ordered W0.25Mo0.75 in P2/m, No. 10, (001) biaxial strain, ε = +3%; SCAN; electronic density of states near the Fermi level (within about 0.2 eV) 0.536 states/eV per atom
Cu2Al3 in Immm, No. 71, -0.8% axial strain in the [100] direction; PBE+D3(BJ); electronic density of states near the Fermi level (within about 0.2 eV) 0.348 states/eV per atom
AlSn in P-6m2, No. 187, -1.5% axial strain in the [0001] direction; PBE; electronic density of states near the Fermi level (within about 0.2 eV) 0.393 states/eV per atom; axial stress under uniaxial loading (tensile positive) -1.721 GPa
Nb2Si3C5 in R3m, at 2 GPa; PBEsol; electronic density of states near the Fermi level (within about 0.2 eV) 0.245 states/eV per atom
nickel germanide in F-43m, No. 216; LDA; electronic density of states near the Fermi level (within about 0.2 eV) 0.499 states/eV per atom; Fermi velocity averaged over the Fermi surface 8.173 10⁵ m/s; energy relative to the Pnma phase 687.9 meV per atom
hafnium trichloride in P6_3/mcm, No. 193; PBE+D3(BJ) (remark: doubtful); electronic density of states near the Fermi level (within about 0.2 eV) 0.369 states/eV per atom
MnFeCo6 in P4/mmm, No. 123, biaxially strained by +1.6% in the (110) plane, cell otherwise fixed; PBE (remark: doubtful); electronic density of states near the Fermi level (within about 0.2 eV) 1.181 states/eV per atom; electron spin polarization in an energy window around EF -59.90 %; maximum local spin moment 2.631 μB
SnSeTe in R3m, No. 160, lattice parameters set to MoSeTe values; r²SCAN+rVV10; electronic density of states near the Fermi level (within about 0.2 eV) 0.565 states/eV per atom; Fermi velocity averaged over the Fermi surface 7.504 10⁵ m/s